Calculated properties

Calculations on ZrTaC2 (P4/mmm) with WC (remark: doubtful: it includes the strain energy of another functional's geometry) yield an alloy formation enthalpy from the Fm-3m parent compounds ZrC and TaC of -5.313 meV per atom.